Crystal & Case & Method & Remark & Relaxation volume [Å³] & Slope of the formation energy with tensile biaxial strain in the (001) plane [meV/%] & Slope of the formation energy with tensile strain under uniaxial stress along [100] [meV/%] \\
\hline
Ru (ruthenium) & Sb on a lattice site & r2SCAN meta-GGA & the same calculation in PBEsol missed its lab check & 5.9 & -130 & -48 \\